## Al$_4$CO$_4$ (space group Cmc2$_1$)
HSE results
computed direct band gap: 5.35 eV

## Y4NiS3 (space group P2/c)
r²SCAN results
total magnetic moment per atom: 0.00 μ_B/atom

## Mg$_4$HfSn$_4$GeF$_{30}$ (space group P$\bar{1}$)
HSE results
computed band gap with SOC: 4.75 eV

## anti-bixbyite Ca$_3$N$_2$
r²SCAN results
volume per atom: 18.5 A^3/atom